Calculated properties

We ran HSE06 on ErYCu2O2S2 (P4mm) (remark: 4f levels left out) and found that its computed E_g^dir is 2.67 eV.
We ran HSE06 on Cs3Fe2Br8 (C2/m) and found that its computed E_g^dir is 0.78 eV.
We ran HSE06 on NbS2Br2 (C2/m) and found that its computed E_g^dir is 2.35 eV and its computed band-gap energy (incl. SOC) is 2.34 eV.
When Mg2ZrTiN4 (P2/m) is calculated with HSE06, the computed E_g^dir is 1.56 eV and the computed band-gap energy (incl. SOC) is 1.56 eV.
When CsInBiH (P3m1) is calculated with HSE06, the computed E_g^dir is 0.46 eV and the computed band-gap energy (incl. SOC) is 0.00 eV.
We ran HSE06 on BaNiAtO6 (C2) and found that its computed E_g^dir is 2.21 eV and its computed band-gap energy (incl. SOC) is 2.21 eV.
We ran HSE06 on La5Y3O12 (I212121) and found that its computed E_g^dir is 4.88 eV and its computed band-gap energy (incl. SOC) is 4.67 eV.
In experiments on Ag2PbSiS4 (orthorhombic), the band gap is 1.87 eV. When Ag2PbSiS4 (I222) is calculated with HSE06, the computed E_g^dir is 1.68 eV, the computed band-gap energy (incl. SOC) is 0.59 eV and the computed minimum vertical band gap in the presence of SOC is 0.73 eV.
When K3CeF7 (Cm) is calculated with HSE06, the computed E_g^dir is 5.17 eV, the computed band-gap energy (incl. SOC) is 5.05 eV and the computed minimum vertical band gap in the presence of SOC is 5.05 eV.
When CeMn2I8 (C2/m) is calculated with HSE06, the computed E_g^dir is 1.62 eV and the computed band-gap energy (incl. SOC) is 1.46 eV.
We ran r²SCAN+rVV10 on SO2Cl2 (Fdd2) and found that its computed E_g^dir is 4.32 eV.
We ran HSE06 on NaIrF5 (C2/c) and found that its computed E_g^dir is 2.37 eV.
When Ra3ZnGe2O8 (P-3m1) is calculated with HSE06, the computed E_g^dir is 4.79 eV, the computed band-gap energy (incl. SOC) is 4.59 eV and the computed minimum vertical band gap in the presence of SOC is 4.59 eV.
We ran HSE06 on K2AgIrBr6 (R-3) and found that its computed E_g^dir is 2.15 eV, its computed band-gap energy (incl. SOC) is 2.05 eV and its computed minimum vertical band gap in the presence of SOC is 2.05 eV.
We ran r²SCAN+rVV10 on Y2ZrSe5 (Cmcm) and found that its computed E_g^dir is 1.51 eV.
When Sr5Co2N4 (P4/ncc) is calculated with HSE06, the computed E_g^dir is 1.45 eV.